Simulation summary

Bi2InSbTe6, sheet, +0.5% biaxial strain in its plane by DFT-PBE => mean distance to the nearest neighbour 3.027 Å, height between the outermost atoms 7.417 Å, shortest distance from Bi to its first shell of neighbours 3.028 Å, longest distance from Bi to its first shell of neighbours 3.298 Å
trigonal TiO2 (titanium dioxide) (P3221, No. 154), -0.8% uniaxial strain along [1-100] by GFN1-xTB (tight binding) => electron effective mass 2.04 electron masses; vs lab value: unstrained TiO2 (anatase, I41/amd): electron mass 1 m_e (smallest effective mass, slightly oxygen-deficient)
orthorhombic Al2InN3 (Cmc21, No. 36) by GLLB-SC => computed band gap 3.65 eV
orthorhombic Ba2SrTi3O9 (Amm2, No. 38) by PBEsol+U (remark: doubtful) => hole mass (harmonic mean over directions) 1.151 m_e
hexagonal TaCuS2 (P63mc, No. 186), -3% biaxial strain in the (0001) plane by PET-OMAD-S (machine-learned potential) => energy relative to the unstrained cell 17.20 meV/atom, mean in-plane stress, positive in tension -5.869 GPa
hexagonal ScIn2GaO6 (P-6m2, No. 187) by DFT-r2SCAN => shear modulus (Hill average) 71.66 GPa, Young's modulus (Hill average) 190.1 GPa, elastic constant C11 280.4 GPa, elastic constant C12 167.6 GPa, elastic constant C13 118.8 GPa
cubic Cs2RuCl6 (cesium hexachlororuthenate(IV)) (Fm-3m, No. 225) by TPSS => magnetic moment 0.22 μB per atom
Ag2TaNbO6 (R-3) by MACE-MPA-0+D3(BJ) (machine-learned potential) => bulk modulus 180 GPa
cubic WN2 (tungsten dinitride) (Fd-3m, No. 227), +1.5% uniaxial strain along [001] by PET-MAD-S 1.6 (machine-learned potential) => energy relative to the unstrained cell 0.820 meV/atom, uniaxial stress, positive in tension 0.642 GPa
orthorhombic V5MnO9F3 (Amm2, No. 38) by PBE+U => volume 11.4 Å³ per atom
tetragonal NiS (nickel(II) sulfide) (P4/nmm, No. 129) by PBE+D3(BJ) => density of states within about 0.2 eV of the Fermi level 1.055 states/eV per atom, mean Fermi velocity 3.363 10⁵ m/s, Drude plasma energy (mean over directions) 4.887 eV, Drude plasma energy (in the basal plane) 5.735 eV, Drude plasma energy (along c) 2.420 eV, resistivity times mean free path, ρλ (mean over directions) 7.865 10⁻¹⁶ Ω m²
Sr2LaRuO6 (R-3) by MACE-MPA-0 (machine-learned potential) => volume 15.1 Å³ per atom
orthorhombic Hf2ZrCrN4 (Pmm2, No. 25) by DFT-PBE => density of states within about 0.2 eV of the Fermi level 0.403 states/eV per atom, spin polarisation near the Fermi level 11.99 %, largest spin moment on one atom 2.566 μB
hexagonal TaSiC2 (P63mc, No. 186) by TPSS => density of states within about 0.4 eV of the Fermi level 0.348 states/eV per atom
tetragonal Cs2AgScCl6 (P4/mmm, No. 123) by DFT-PBEsol => density 3.705 g/cm³, mean distance to the nearest neighbour 2.686 Å, lattice constant a 5.092 Å, lattice constant c 10.91 Å, mean distance from the Sc site to its 6 nearest neighbours 2.499 Å
monoclinic Al4P3As (Pm, No. 6) by RPBE+D3 => hole mass (harmonic mean over directions) 0.350 m_e
tetragonal Li2SrSnS4 (I-42m, No. 121), at 1 GPa by DFT-r2SCAN => static dielectric constant 9.6
rhombohedral Li2NbAsO6 (R3, No. 146) by HSE06@PBE => computed band gap 4.62 eV
trigonal GaAl2BN4 (P3m1, No. 156) by SevenNet-0 (machine-learned potential) => lowest optical phonon at the zone centre (negative if imaginary) 111.7 cm⁻¹
hexagonal Y2Mn12GaGe11 (P6mm, No. 183) by DFT-PBE => lattice constant a 5.180 Å, lattice constant c 16.30 Å
tetragonal Li2PbTa2O7 (I4/mmm, No. 139) by MACE-MPA-0 (machine-learned potential) => lowest optical phonon at the zone centre (negative if imaginary) -66.36 cm⁻¹
hexagonal TiMo2ReS8 (P-6m2, No. 187), +3% shear strain between [11-20] and [1-100] by SCAN (remark: doubtful) => density of states within about 0.4 eV of the Fermi level 0.263 states/eV per atom
SnGeSe2, sheet by DFT (LDA) (remark: doubtful) => electron affinity 3.51 eV
CrPbSTe (R3m) by DFT-PBE (remark: not the ground state) => magnetic moment 0.72 μB per atom